Calculated properties

Zr(NEtMe)4 adsorbed on bare monoclinic ZrO2(-111), intact molecule, surface coverage 0.75 nm^-2
functional: r2SCAN+rVV10
shortest bond from adsorbate C to surface Zr: 2.91 Å
shortest bond from adsorbate Zr to surface O: 2.16 Å
shortest bond from adsorbate N to surface Zr: 2.33 Å
shortest bond from adsorbate H to surface Zr: 2.29 Å
largest change in Zr-N bond length on adsorption: 0.271 Å
largest change in C-N bond length on adsorption: 0.025 Å